Simulation summary

[r²SCAN] Ti4Si3C (Pm-3m) (remark: doubtful: the cell and its end members may not have kept one structure): formation energy referenced to the Fm3̄m phases of TiC and TiSi = 300.3 meV/atom